DFT results

With r²SCAN+D3(BJ), we obtain for ReVS4 (#160) a density of states within about 0.2 eV of the Fermi energy of 0.842 states/eV per atom.

With r2SCAN, we obtain for Co5Ag3 (#156) (spin-paired calculation) a density of states within about 0.2 eV of the Fermi energy of 2.148 states/eV per atom and a relative energy (reference: run with ferromagnetic initial moments) of 653.5 meV per Co atom.

With PBEsol, we obtain for NbMnGa (#107) (lattice fixed to that of VMnGa) a density of states within about 0.2 eV of the Fermi energy of 0.972 states/eV per atom and an avg. Fermi velocity v_F of 2.169 10⁵ m/s.

Calculations on Cd4SSe2Te (#119) with r2SCAN yield a density of states within about 0.2 eV of the Fermi energy of 0.204 states/eV per atom.

Calculations on hexagonal gallium monotelluride (#194) (at 4 GPa) with LDA yield a density of states within about 0.2 eV of the Fermi energy of 0.030 states/eV per atom.

Calculations on B2 PtAl (Pm-3m) with AM05+SOC (remark: doubtful: the average over energy may be far from the value at the Fermi level itself, and can even change the other way) yield a density of states within about 0.2 eV of the Fermi energy of 0.345 states/eV per atom.

Calculations on Zr2RhNiCu2In2 (#115) with HISS yield a density of states within about 0.2 eV of the Fermi energy of 0.437 states/eV per atom.

With MS2, we obtain for GaB4NP4 (#160) a density of states within about 0.2 eV of the Fermi energy of 0.107 states/eV per atom.

Calculations on Y3Rh2PtIn3 (P-62m) with TPSS (remark: doubtful) yield a density of states within about 0.2 eV of the Fermi energy of 0.617 states/eV per atom.

With PBEsol, we obtain for SrNiCuSi (P63mc) (-0.8% uniaxial strain along [11-20]) a density of states within about 0.2 eV of the Fermi energy of 0.441 states/eV per atom, a strain energy per atom of 0.503 meV per atom and a uniaxial stress (tension positive) of -1.230 GPa.

With PBEsol, we obtain for TiCu6Al (#25) a density of states within about 0.2 eV of the Fermi energy of 0.470 states/eV per atom.

Calculations on SbB3P3As (Cm) with vdW-DF-C09 yield a density of states within about 0.2 eV of the Fermi energy of 0.176 states/eV per atom.

With HSE06, we obtain for Fe7Co2 (#164) (biaxial ε_∥ = +1.5%, (0001) plane) a density of states within about 0.2 eV of the Fermi energy of 0.247 states/eV per atom, a DOS spin polarization near E_F of -33.72 % and a largest local magnetic moment (spin contribution) of 2.943 μ_B.

Calculations on MnB (I41/amd) with HISS yield a density of states within about 0.2 eV of the Fermi energy of 0.159 states/eV per atom, a DOS spin polarization near E_F of -30.79 % and a largest local magnetic moment (spin contribution) of 3.663 μ_B.

Calculations on WZn7 (#139) with v2-sregTM yield a density of states within about 0.2 eV of the Fermi energy of 0.248 states/eV per atom.

With HSE06, we obtain for Ti3Mo5 (#123) (+2.4% equibiaxial strain in (110), other strain components zero) a density of states within about 0.2 eV of the Fermi energy of 0.933 states/eV per atom, a strain energy per atom of 21.61 meV per atom and a mean in-plane stress σ_∥ (positive = tensile) of 9.092 GPa.